MACE-MPA-0 (machine-learned potential) run on barium lead titanium oxide BaPb2Ti3O9 [P3m1] finished: volume = 13.1 Å3/atom